Calculated properties

| Formula | System | Method | Remark | Reaction threshold energy from thermochemistry at 0 K [eV] |
|---|---|---|---|---|
| gas-phase dissociative electron attachment e⁻ + Ru(CO)2(CNMe) → Ru(CO)2 + CNMe⁻ (as loosely held pieces) | CNMe: methyl isocyanide | CCSD(T)//ωB97X-D3(BJ) | not checked against measurements | 2.05 |
| gas-phase dissociative ionization e⁻ + LaCl3(SMe2) → LaCl3⁺ + Me2S + 2 e⁻ | - | PBE0-D3(BJ)//ωB97X-D3(BJ) | not checked against measurements | 11.06 |